Computed values

Hf4Zr2S3 in #2
functional: r²SCAN+D3(BJ)
V/N: 19 Å³ per atom

Zr3ON in #161
functional: HSE06
calculated energy gap: 0.0 eV

CaRuFeP2 in #119, As on the P site, on 1 of 10 sublattice sites
functional: PBEsol+DMFT
maximum long-time d-shell magnetic moment in the paramagnetic phase: 0.209 Bohr magnetons
largest equal-time local magnetic moment of any d shell: 1.696 Bohr magnetons

Nb5Ir4Pd in P4/mmm, (101) surface, 11.2 Å film
functional: SOGGA
remark: doubtful: it includes the strain energy of another functional's geometry
surface formation energy: 3.1 J/m^2

Ti4FeZn(110) slab in #123, thickness t = 8.3 Å
functional: MS0
density of states within about 0.2 eV of the Fermi energy: 0.748 states/eV per atom
spin polarization around the Fermi energy: -2.87 %
max. atomic spin moment ms: 1.152 Bohr magnetons

In3GaAl3As7 in #44
functional: PBEsol
calculated widest band gap in the vicinity of the Fermi level: 0.493 eV
calculated highest occupied to lowest unoccupied eigenvalue gap: 0.493 eV

La6AlSb2(10-10) slab in #189, thickness t = 7.3 Å
functional: r²SCAN+D3(BJ)
density of states within about 0.2 eV of the Fermi energy: 1.614 states/eV per atom

BaCaTe2 in #166
functional: HSE06
calculated energy gap: 2.2 eV

KLaNb2O6 in I-42m, (100) surface, 8.5 Å film
functional: MACE-MPA-0 (machine-learned potential)
surface formation energy: 0.7 J/m^2

Ni4Au2Sn7 in C2/m, (001) surface, 8.2 Å film
functional: r2SCAN
density of states within about 0.2 eV of the Fermi energy: 0.576 states/eV per atom

Sc2Ni5Cu5 in #47, neutral Sc interstitial, 24-atom supercell, referenced to the pure elements
functional: PET-OMat-S (machine-learned potential)
formation enthalpy: 0.7 eV

PtPd4Cu3 in #51, neutral Pt on the Cu site (site 1 of 3), 32-atom supercell, referenced to the pure elements
functional: HSE06
remark: doubtful: it includes the strain energy of another functional's geometry
formation enthalpy: 0.2 eV

Cu2HgI4 in #111
functional: HSE06
calculated highest occupied to lowest unoccupied eigenvalue gap: 1.414 eV

CrNiN2(110) slab in #122, thickness t = 7.6 Å
functional: LDA
net magnetic moment μ: 0.0 Bohr magnetons per atom

Ba2Zn6Sn3 in #157
functional: optB86b-vdW
density of states within about 0.4 eV of the Fermi energy: 0.285 states/eV per atom

Rb2NaP in #194, neutral missing Rb atom, supercell size: 32 atoms
functional: r2SCAN
average outward breathing displacement of the defect's nearest neighbours: -0.170 Å
largest displacement magnitude among host-lattice atoms: 0.455 Å

CdS(11-20) slab in #160, thickness t = 6.2 Å
functional: r²SCAN+D3(BJ)-ATM
conduction band minimum below the vacuum level: 3.9 eV
measured: CdS (P63mc): electron affinity = 4.5 eV

Ba4CaTe5(11-20) slab in #166, thickness t = 9.6 Å
functional: HSE06
ionization potential (IP): 4.6 eV

bcc Fe(110) slab in #229, thickness t = 7.9 Å
functional: PBEsol
surface formation energy: 2.9 J/m^2
measured: Fe (Im-3m): mean surface energy = 2.1 J/m² (generally measured just below the melting point)

D019 WCo3, Ni on the Co site, on 1 of 18 sublattice sites
functional: PBEsol
a: 5.050 Å
unit-cell parameter c: 4.046 Å
average distance from the impurity site to the 12 nearest atoms: 2.512 Å
volumetric strain based on volume per atom: 0.129 %

PtNiCuRu in #44
functional: MACE-MPA-0 (machine-learned potential)
shear sound speed (polycrystalline): 2.431 km/s
Debye temperature from elastic wave velocities: 343.8 K

SrSiO3 in #221, Re on the Si site, on 1 of 8 sublattice sites
functional: mBJ
net magnetic moment of the simulation cell (spin only): 3 Bohr magnetons
max. atomic spin moment ms: 2.403 Bohr magnetons

CrIrGa2 in #225
functional: PBEsol
lowest Γ-point phonon frequency excluding acoustic modes (imaginary reported as negative): 137.3 cm⁻¹

Y8GaTe4S3 in R-3m, P substituting for Te (site 1 of 2), 1 in 8
functional: PBEsol
density of states within about 0.4 eV of the Fermi energy: 0.393 states/eV per atom

MgIn4Ga4 in #139
functional: LDA
density of states within about 0.4 eV of the Fermi energy: 0.386 states/eV per atom

NaAgIn2Te4 in #121
functional: HSE06
formation energy: -0.5 eV atom⁻¹

Co7Cu3 in #156
functional: r2SCAN
density of states within about 0.4 eV of the Fermi energy: 0.669 states/eV per atom
spin polarization around the Fermi energy: -59.15 %
max. atomic spin moment ms: 1.863 Bohr magnetons

LuMoO4Cl in #2
functional: HISS+SOC
calculated energy gap: 4.8 eV

Na3BaSr2AsSb2 in Amm2
functional: HSE06
mixing enthalpy with respect to P-62m Na3Ba3AsSb2 and P-62m Na3Sr3AsSb2: 1.763 meV per atom

AgCu2PS4 in #31, Ni on the Ag site, on 1 of 4 sublattice sites
functional: vdW-DF2
net magnetic moment of the simulation cell (spin only): 0.999 Bohr magnetons
max. atomic spin moment ms: 0.677 Bohr magnetons

ZrMnZn2Cu2 in #44
functional: HSE06
remark: doubtful: it includes the strain energy of another functional's geometry
mixing enthalpy with respect to F-43m ZrMnZn4 and F-43m ZrMnCu4: -62.20 meV per atom

Cs3Na3As2 in #166, Mg on the Na site, on 1 of 12 sublattice sites
functional: SG4
calculated highest occupied to lowest unoccupied eigenvalue gap: 0.000 eV